Computed values

## monoclinic HfCdTl2Se4 (space group C2/c, No. 15)
r²SCAN+rVV10 results
hole mass in the heaviest direction: 0.57 mₑ
holes' distance to the next band at their edge: 1.04 eV
electrons' least distance to the next band, among the states near their edge: 0.33 eV
holes' least distance to the next band, among the states near their edge: 0.80 eV
distance from the electrons' edge to the other spin's: 0.00 eV
distance from the holes' edge to the other spin's: 0.00 eV

## tetragonal Ni2BaP4 (space group I4/mmm, No. 139)
r²SCAN+rVV10 results
spin polarisation of the current, negative for the minority spin: 0.0 %
root-mean-square Fermi velocity: 4.97 10⁵ m/s
lowest plasma frequency of any direction: 3.48 eV
resistivity times mean free path: 19.4 10⁻¹⁶ Ω m²
resistivity times mean free path, along the best axis: 18.9 10⁻¹⁶ Ω m²
resistivity times mean free path, along the worst axis: 20.4 10⁻¹⁶ Ω m²

## monoclinic TaTiScO6 (space group P21/c, No. 14)
HSE06 results
calculated band gap: 5.0 eV

## triclinic Be2GeO4 (space group P-1, No. 2)
HSE06 results
calculated band gap: 5.5 eV

## CsNbO3 (space group P21/c)
HSE06 results
calculated least direct gap: 5.09 eV

## cubic InPtNa2 (space group F-43m, No. 216)
r²SCAN results
formation energy: -0.3 eV per atom

## cubic SnAg6Mg (space group Fm-3m, No. 225)
r²SCAN results
mean ε2 of the transitions between bands from 800 to 2500 nm: 47.4
mean absorption of a small sphere in water from 700 to 1350 nm: 1.5 μm² per μm³
mean absorption of a small sphere in water from 400 to 700 nm: 18.1 μm² per μm³

## monoclinic Sn6ZrF16 (space group C2/c, No. 15)
r²SCAN+rVV10 results
formation energy: -2.8 eV per atom